Simulation summary

- Ni3Cu in P-6m2: r2SCAN+SOC magnetocrystalline anisotropy constant 0.16 MJ/m³, magneto-crystalline anisotropy energy E_MCA 0.014 meV per magnetic atom
- HfMnNi6 in P63/mmc: r2SCAN+SOC magnetocrystalline anisotropy constant 0.17 MJ/m³, magneto-crystalline anisotropy energy E_MCA 0.10 meV per magnetic atom, anisotropy field 0.65 T